[r²SCAN+rVV10//rev-vdW-DF2] reaction Ru(acac)3(g) + 4 Al(CH3CH(CH2)CH3)3(g) → RuAl(s) + 3 Al(CH3CH(CH2)CH3)2(acac)(g) + 6 CH3C(CH2)CH3(g) + 3 H2(g), acac: acetylacetonate (remark: this method missed its lab check, putting depositions too far uphill): electronic reaction energy = -3.88 eV, reaction free energy with each gas at 1 bar (200 °C) = -9.46 eV, reaction free energy with each gas at 1 bar (300 °C) = -10.45 eV, reaction free energy with each gas at 1 bar (400 °C) = -11.44 eV
[r2SCAN meta-GGA] amorphous In-Zn mixed oxide with a molar In-to-Zn ratio of 2:1, O atom (bonded to 3 In and 1 Zn; 2.74 Å from the defect) at an O vacancy holding one H (charge -1; as H on metal; the missing O was bonded to 3 In; nearest metals In at 1.8 Å, In at 2.1 Å, In at 2.7 Å, In at 3.5 Å and In at 3.6 Å) (remark: such values missed their lab check; a learned potential made the glass; it may ionize in a larger cell; metals trap two of the electrons, and in HSE06 such forms are almost never as stable as charge +1): quadrupole coupling C_Q of ¹⁷O = 3.21 MHz, field-gradient asymmetry η = 0.45